EuB6 (No. 221), V_B^{×} defect, 28-atom simulation cell / PBEsol / average outward displacement of the defect's nearest neighbors -0.001 Å / maximum change in position of a host atom 0.047 Å
NiMn5Co6Fe4 (No. 69) / PBE (remark: doubtful) / net magnetic moment μ 0.17 μB/atom
ordered In0.5Al0.5ScO3 (No. 146) / SevenNet-0 (machine-learned potential) / mean atomic volume 11.4 A^3/atom
VHfN2 (No. 187), (11-20) slab, thickness t = 4.5 Å / PBEsol / D(E) averaged from about 0.2 eV below to about 0.2 eV above EF 0.781 states/eV per atom
In2Ag5Cd (No. 139) / PBEsol (remark: doubtful: the cell and its end members may not have kept one structure) / energy of mixing ΔE_mix (reference states: Ag3In and Cd3In, both in space group Pm-3m) -5.296 meV per atom
Zr4VTa3C4N4 (No. 156) / PBE / D(E) averaged from about 0.4 eV below to about 0.4 eV above EF 0.636 states/eV per atom / spin polarization around the Fermi energy 1.91 %
HgZnO2 (P3m1), (11-20) surface, 6.7 Å film / PBE+D3 (remark: doubtful: it includes the strain energy of another functional's geometry) / surface energy 0.91 J/m²
ordered Si0.5Ge0.375Sn0.125 (No. 156) / PBEsol / D(E) averaged from about 0.4 eV below to about 0.4 eV above EF 0.108 states/eV per atom
In2GaAl2P5 (Cm), (010) surface, 6.0 Å film / WC / ionization energy 5.44 eV
Ni8PtMn3 (No. 123), Co_Ni defect (site 2 of 3), 12.5% Co doping / PBE / cell parameter a 3.625 Å / lattice parameter c 10.79 Å / mean distance between the dopant and its 12 nearest neighbours 2.530 Å / volume change per atom -0.114 %
HfTiZr2O8 (C222), Y substituting for Zr, 1 in 6 / PET-OMat-S (machine-learned potential) / energy of substitution 1.64 eV
ZrTiInC (P-6m2), neutral N interstitial, 32-atom cell / PBEsol / D(E) averaged from about 0.4 eV below to about 0.4 eV above EF 0.387 states/eV per atom
nordenskiöldine (CaB2SnO6) / MS2 / theoretical bandgap 4.41 eV
ordered Hf0.5Zr0.5CuSi2 (No. 99), Si_Cu^{×} defect, 32-atom supercell, elemental reference states / PET-OMat-S (machine-learned potential) / formation enthalpy 0.49 eV
β1-ZnNi, (110) slab, thickness t = 9.6 Å / WC (remark: doubtful: it includes the strain energy of another functional's geometry) / surface energy 1.90 J/m²
ordered InAl0.5Ga0.5O3 (No. 8) / PBE+D3(BJ) / me* 0.23 m_e
ordered Ba0.5Sr0.5Au5 (No. 191) / PET-OMat-S (machine-learned potential) / mean atomic volume 22.4 A^3/atom
Al2Ga2PN3 (No. 121) / LDA / directionally averaged hole effective mass (harmonic mean) 0.666 m_e / energy of mixing ΔE_mix (reference states: GaAlP2 and GaAlN2, both in space group P-4m2) 211.4 meV per atom
face-centered cubic Pt, (110) slab, thickness t = 9.8 Å / MEAM (force field) / surface energy 2.19 J/m² [experiment: Pt (Fm-3m): mean surface energy 2.28 J/m² (solid at melting point)]
WMo2C3 (P-6m2) / LDA (remark: without LO-TO splitting) / maximum zone-center phonon frequency (no LO-TO splitting) 735 1/cm
ordered In0.75Ga0.25As0.5Sb0.5 (No. 6), In_i^{×} defect, 32-atom supercell, elemental reference states / r²SCAN (remark: doubtful: it includes the strain energy of another functional's geometry) / formation enthalpy 1.54 eV
ordered Si0.5Ge0.25Sn0.25 (No. 25) / PBEsol / mean atomic volume 23.9 A^3/atom
ordered In0.5Ga0.25Al0.25As (No. 8) / PBEsol / As–neighbour distance averaged over the 4 closest atoms 2.545 Å
ordered Hf0.5Zr0.5N (No. 187) / TPSS / D(E) averaged from about 0.4 eV below to about 0.4 eV above EF 0.272 states/eV per atom
ordered Sn1.5Ge0.5SiN4 (No. 6) / PBEsol / mean atomic volume 13.7 A^3/atom
AuCuSn2 (P-6m2), (11-20) surface, 10.6 Å film / PBEsol / work function 4.39 eV
Sc3HfN4 (No. 221) / PBEsol / ρ_calc 6.881 g/cm³ / avg. NN distance rNN 2.234 Å / cell parameter a 4.467 Å / Hf–neighbour distance averaged over the 6 closest atoms 2.234 Å / Sc–neighbour distance averaged over the 6 closest atoms 2.234 Å
H4NF (P63mc), C substituting for N, 1 in 6 / r²SCAN / net μ_spin per cell 1 Bohr magnetons / highest spin magnetic moment among all atomic sites 0.424 Bohr magnetons
NiRb2F6 (No. 225), (110) slab, thickness t = 11.9 Å / PBE / E_vac − E_CBM 6.23 eV
In2CS (No. 160), (11-20) slab, thickness t = 7.6 Å / LDA / E_vac − E_CBM 4.60 eV
FeSr2O4, (001)-cut slab, approximately 12 Å thick, indexed in the ordered unit cell, with Cd on the outermost Sr sites / PBEsol / work function 4.63 eV
InGa2Al3As5P (Cm) / PBEsol / B0 70 GPa